formula & method & smallest cross-interface atomic separation [Å] & interface dipole potential [eV] \\
\hline
P6/mmm YSi2(11-20) on Pnnm CaCl2(100), fit 4 & r²SCAN+rVV10 & 2.76 & -0.917 \\
zinc-blende boron nitride (110) covered by face-centered cubic aluminum(100) & r²SCAN+rVV10 & 1.92 & -1.03 \\